First-principles data

- CoO6Pb2Pu [C2/m]: r²SCAN+U hole mass (along b) 2.4 m_e, hole mass (at 14° from the normal to the ab plane) 4.2 m_e, hole mass (at 14° from a) 9.9 m_e
- Sr4CoNbO8 [Cmmm]: r²SCAN+U shifted to the HSE06 gap refractive index at long wavelengths 2.06, electronic permittivity 4.24, refractive index at 589 nm 2.11, birefringence at long wavelengths 0.012, birefringence at 589 nm 0.016, Abbe number 26
- Ag3Ca4Pt [P4/mmm]: DFT-r2SCAN reflectance (450 nm) 52 %, reflectance (550 nm) 70 %, reflectance (633 nm) 72 %, reflectance (650 nm) 72 %
- Al9La2Pd3 [Cmcm]: DFT-r2SCAN states at the Fermi level 0.41 per eV per atom
- BH3Mg3O6 [P63/m]: DFT-r2SCAN gap slope with pressure 48.1 meV/GPa, calculated gap slope with log volume -5.44 eV, calculated least direct gap slope with log volume -5.58 eV, hydrostatic bulk modulus 113 GPa
- Au4Ba3Sr [Im-3m]: DFT-r2SCAN elastic constant (C11) 62.4 GPa, elastic constant (C12) 25.1 GPa, elastic constant (C44) 14.0 GPa
- C9H11BrN2O3 [P-1]: r²SCAN+rVV10 electrons per atom (filled shells, C 2p) 2.6, band centre from the valence band top (filled shells, C 2p) -5.52 eV, electrons per atom (filled shells, H 1s) 0.6, band centre from the valence band top (filled shells, H 1s) -6.10 eV, electrons per atom (filled shells, O 2p) 4.6, band centre from the valence band top (filled shells, O 2p) -4.17 eV
- Mg12Zn6Ga [R-3]: DFT-r2SCAN field gradient Vzz (Zn) -0.65 ×10²¹ V/m², field gradient's asymmetry (Zn) 0.14, quadrupole coupling size (Zn) 1.93 MHz, highest NQR line (Zn) 0.576 MHz, field gradient Vzz (Ga) -0.37 ×10²¹ V/m², field gradient's asymmetry (Ga) 0.00
- Ir2Sc7Se2 [Imm2]: DFT-r2SCAN plasma frequency 1.39 eV, rms Fermi velocity 1.71 ×10⁵ m/s, resistivity times mean free path 48.4 ×10⁻¹⁶ Ω m², lowest plasma frequency 0.67 eV, highest plasma frequency 2.08 eV, resistivity times mean free path along best axis 22.8 ×10⁻¹⁶ Ω m²
- Ag2Hg2I3 [C2/m]: r²SCAN+rVV10 states at Fermi level with spin-orbit coupling 0.12 per eV per atom
- niobium dioxide [P21/c]: DFT-r2SCAN electron effective mass 1.70 m_e [expt.: NbO2 (I41/a): electron mass 13 m_e]
- Ba2MnO6Sc [Fm-3m]: r²SCAN+U nearest neighbours (Mn–O) 1.92 Å, nearest neighbours (Sc–O) 2.11 Å, nearest neighbours (Ba–O) 2.85 Å